Calculated properties

compound & symmetry & case & method & result \\
\hline
TaSn$_3$Se$_8$ (tantalum tin selenide) & - & 2D sheet, +3% in-plane biaxial strain & PBEsol & elastic strain energy 16.69 meV atom⁻¹; average in-plane stress (tensile positive) 2.015 N/m \\
InGa3O6 & R3 & -1% biaxial strain in the (0001) plane & GFN1-xTB (tight binding) & average in-plane normal stress (+ tensile, − compressive) -2.720 GPa \\